adsorbed RhCp on the Rh(100) surface, 1.82 nm² cell by rev-vdW-DF2 (remark: not checked against measurements; at best metastable in rev-vdW-DF2) -> average formation energy per adsorbate with respect to solid Rh, CH4 gas and H2 gas, 4.4 adsorbates/nm² 4.91 eV
NH2/RuAl(110), Al/Ru-terminated surface, 1.01 nm² cell by rev-vdW-DF2 (remark: not checked against measurements; lies above a mixture of thinner and denser layers in rev-vdW-DF2) -> ΔEf per adsorbate at 12.8 nm^-2 vs. NH3(g) and H2(g), mean -0.16 eV
adlayer of CN on the Al-terminated (110) surface of D0₂₃-type ZrAl3, 1.47 nm² cell by optB88-vdW//rev-vdW-DF2 (remark: not checked against measurements) -> integral formation energy per adsorbate at 0.7 nm⁻² coverage, vs. CH4(g), NH3(g) and H2(g) 1.79 eV, integral formation energy per adsorbate at 2.7 nm⁻² coverage, vs. CH4(g), NH3(g) and H2(g) 1.81 eV
adsorbed C2H5 on Al/Cu-terminated η2-CuAl(001), axes b < c < a, 1.23 nm² cell by RPBE//rev-vdW-DF2 (remark: not checked against measurements) -> ΔEf per adsorbate at 6.5 nm^-2 vs. CH4(g) and H2(g), mean 1.82 eV, ΔEf per adsorbate at 8.1 nm^-2 vs. CH4(g) and H2(g), mean 2.15 eV
oxygen adatom layer on the aluminum-terminated Ni2Al3(10-11) surface, 1.21 nm² cell by RPBE//rev-vdW-DF2 (remark: not checked against measurements; the surface itself rearranges) -> average formation energy per adsorbed species at 6.6 per square nanometre, relative to O2 in the gas phase -4.07 eV, average formation energy per adsorbed species at 12.4 per square nanometre, relative to O2 in the gas phase -3.93 eV